Task: estimate the HSE06 result for Cs2PbO3 in Cmcm.
Answer: mean atomic volume 22.7 Å³ per atom

Task: estimate the r2SCAN result for Ba3YSb2O9 in Immm.
Answer: net spin moment 0.00 μB/atom

Task: estimate the r2SCAN result for CaCd2Ge2 in I4/mmm.
Answer: solar-weighted absorptance of a planar surface 47 %, −ε′/ε″ (633 nm) 0.00, spectral reflectance at 633 nm 49 %, visible light transmittance of a film 10 nm thick 25 % and reflectance difference between polarizations at 633 nm 28 points

Task: estimate the r²SCAN+rVV10 result for Na5O2Cl in R3m.
Answer: mean atomic volume 16.4 Å³ per atom